Simulation summary

[BEEF-vdW on rev-vdW-DF2 geometries] (111) face of bare gold, ordered monolayer of the thiol C11H24S (R-SH → RS* + ½ H2, R = undecyl), 3.92 molecules per nm², 2 per cell (remark: this kind of calculation missed its lab check; without the metal adatoms that real thiolates bind; such changes were mostly too negative; without the herringbone reconstruction): change in work function after coating (Δφ) = -1.21 eV
[r²SCAN+rVV10 on rev-vdW-DF2 geometries] (111) face of bare copper, ordered monolayer of the thiol C10H5F17S (R-SH → RS* + ½ H2, R = 1H,1H,2H,2H-perfluorodecyl), 3.04 molecules per nm², 1 per cell (remark: this kind of calculation missed its lab check; without the metal adatoms that real thiolates bind; such changes were mostly too negative): change in work function after coating (Δφ) = 0.05 eV
[optB88-vdW on rev-vdW-DF2 geometries] Al₂O₃(0001) (α phase, clean surface), ordered monolayer of the phosphonic acid C12H27O3P (R-PO(OH)2 → RPO3H* + H*, R = dodecyl, H* on a surface anion), 3.41 molecules per nm², 2 per cell (remark: this kind of calculation missed its lab check; such changes were mostly too negative; protons moved, so the layer isn't quite the equation's product; includes a rearrangement of the surface): ΔΦ (vacuum level shift, no band bending) = -0.62 eV
[r²SCAN+rVV10 on rev-vdW-DF2 geometries] clean monoclinic ZrO₂(-111), ordered monolayer of the sulfonic acid C12H26O3S (R-SO3H → RSO3* + H*, R = dodecyl, H* on a surface anion), 2.25 molecules per nm², 1 per cell (remark: this kind of calculation missed its lab check; such changes were mostly too negative): ΔΦ (vacuum level shift, no band bending) = -1.06 eV
[optB88-vdW on rev-vdW-DF2 geometries] uncoated Cu₂O(111) substrate, ordered monolayer of the thiol C12H10S (R-SH → RS* + H*, R = biphenyl-4-yl, H* on a surface anion), 4.84 molecules per nm², 3 per cell (remark: this kind of calculation missed its lab check; such changes were mostly too negative; a non-stoichiometric surface may be more stable; the molecules pull a cation off the surface, and may etch it): ΔΦ (vacuum level shift, no band bending) = -1.42 eV
[r²SCAN+rVV10 on rev-vdW-DF2 geometries] hydrogen-terminated silicon (111) surface with a single hydrogen atom on every outermost silicon atom, ordered monolayer of the alkyne C12H5F17 (Si-H* + R-C≡CH → Si-CH=CHR*, R = 1H,1H,2H,2H-perfluorodecyl), 3.13 molecules per nm², 2 per cell (remark: this kind of calculation missed its lab check; such changes were mostly too negative): ΔΦ (vacuum level shift, no band bending) = 0.94 eV
[BEEF-vdW on rev-vdW-DF2 geometries] bare wurtzite ZnO(10-10), ordered monolayer of the thiol C8H18S (R-SH → RS* + H*, R = octyl, H* on a surface anion), 3.98 molecules per nm², 2 per cell (remark: this kind of calculation missed its lab check; such changes were mostly too negative): ΔΦ (vacuum level shift, no band bending) = -0.65 eV
[r²SCAN+rVV10 on rev-vdW-DF2 geometries] bare monoclinic HfO2(001), ordered monolayer of the amine C10H6F17N (R-NH2 → RNH2*, R = 1H,1H,2H,2H-perfluorodecyl), 2.53 molecules per nm², 2 per cell (remark: this kind of calculation missed its lab check; such changes were mostly too negative; includes a rearrangement of the surface): ΔΦ (vacuum level shift, no band bending) = -0.76 eV
[r²SCAN+rVV10 on rev-vdW-DF2 geometries] (110) face of bare molybdenum, ordered monolayer of the amine C6H7N (R-NH2 → RNH2*, R = phenyl), 4.09 molecules per nm², 2 per cell (remark: this kind of calculation missed its lab check; such changes were mostly too negative): change in work function after coating (Δφ) = -1.96 eV
[r²SCAN+rVV10 on rev-vdW-DF2 geometries] (0001) face of bare cobalt, ordered monolayer of the phosphonic acid C11H25O4P (R-PO(OH)2 → RPO3H* + ½ H2, R = 11-hydroxyundecyl), 3.17 molecules per nm², 1 per cell (remark: this kind of calculation missed its lab check; such changes were mostly too negative): change in work function after coating (Δφ) = -0.62 eV
[rev-vdW-DF2] (111) face of bare rhodium, ordered monolayer of the phosphonic acid C12H27O3P (R-PO(OH)2 → RPO3H* + ½ H2, R = dodecyl), 3.22 molecules per nm², 1 per cell (remark: this kind of calculation missed its lab check; such changes were mostly too negative): change in work function after coating (Δφ) = -1.41 eV
[optB88-vdW on rev-vdW-DF2 geometries] pristine anatase TiO₂(101), ordered monolayer of the carboxylic acid C3H6O2 (R-COOH → RCOO* + H*, R = ethyl, H* on a surface anion), 3.45 molecules per nm², 2 per cell (remark: this kind of calculation missed its lab check; such changes were mostly too negative): ΔΦ (vacuum level shift, no band bending) = -1.38 eV